Calculated properties

HSE06@PBE run on ordered Ga0.625Al0.375As in P3m1, neutral As_Ga (site 2 of 5), 48-atom cell (remark: doubtful) finished: calculated max. energy gap near EF = 0.683 eV